Calculated properties

We ran HSE06 hybrid DFT on Ga substituting for Zn in Y6RhZn (space group C2/m) (1 in 4) and found that its density of states within about 0.4 eV of the Fermi level is 0.909 states/eV per atom. When Fe6CoPd5(001) surface (space group Immm, #71) (slab thickness = 16.8 Å) is calculated with DFT (PBEsol), the work function is 4.68 eV. We ran r2SCAN meta-GGA on Cu substituting for Zn (site 4 of 4) in Mg4Zn4S5Se3 (space group P3m1) (1 in 12) and found that its substitution energy is 1.83 eV. When Fe substituting for Mn in MnRu2Sb (space group Fm-3m) (1 in 8) is calculated with HSE06 hybrid DFT, the density of states within about 0.4 eV of the Fermi level is 0.306 states/eV per atom, the spin polarisation near the Fermi level is 60.79 %, the net spin moment of the cell is 34.25 μB and the largest spin moment on one atom is 4.158 μB.